Zn2GeVAs4 [I-42m, No. 121], on the lattice of Zn2GeSiAs4 by PBEsol+DMFT => long-time d-shell moment in the paramagnet (maximum over sites) 1.196 Bohr magnetons, max. instantaneous d moment 2.102 Bohr magnetons, effective mass enhancement 2.516
Pd3Au2Ga2 [C2/m] by HSE12s => calculated Eg 0.00 eV
CuHfF6 [R-3m], on the lattice of MnHfF6 by TM => density of electronic states g(E) within roughly 0.2 eV on either side of the Fermi level 0.934 states/eV per atom
NiPdSi [P4/nmm, No. 129] by DFT-PBEsol => lowest zone-center optical phonon frequency (negative if imaginary) 129.8 cm⁻¹, reflectance at 589 nm 51.85 %, refractive index at 589 nm 2.833, k at 589 nm 2.974, refractive index at 193 nm 1.676, k at 193 nm 1.935
HfV2CrC4 [R3m, No. 160] by PBEsol+DMFT => long-time d-shell moment in the paramagnet (maximum over sites) 0.707 Bohr magnetons, max. instantaneous d moment 2.008 Bohr magnetons, effective mass enhancement 1.417
AgPAsN [I212121, No. 24] by DFT-PBEsol => V/N 16.3 Å^3/atom
RhCo2Ru2Al5 [P4/mmm] by hybrid DFT (HSE06) => Voigt–Reuss–Hill shear modulus 135.4 GPa, E_Hill 334.6 GPa, c11 387.8 GPa, c12 107.1 GPa, c13 128.3 GPa, c33 393.8 GPa
SnZrVS6 [P3m1] by PET-OMat-S+D3(BJ) (machine-learned potential) => ΔEf -0.99 eV per atom